Calculated properties

Compound	Case	Method	Remark	Net p spin on the atom (in its PAW sphere) [electrons]
baddeleyite-type hafnium dioxide	Ti substituting for Hf adjacent to N substituting for O, charge 0, spin 1/2, on the O site with 3 Hf at a mean 2.08 Å, about C1 symmetry, nucleus: O with 3 Hf at 2.04 to 2.14 Å, 2.8 Å from the atom with the most spin	HSE06	this charge is never the stable one	0.019